Formula; System; Functional; Remark; d_max(Ti-N) within the adsorbate [Å]; d(C–N) in the adsorbate [Å]
Ti(N(CH3)2)4 adsorbed on Si-terminated C54-TiSi2(111) precovered with 8.8 Cl per nm²; simulation cell of 1.82 nm² in the surface plane; rev-vdW-DF2; "the surface itself rearranges; an adsorbed state may be short-lived; only a state on top of the layer, and a chemisorbed one may have been missed; may include a further rebuilding of the surface"; 1.97; 1.45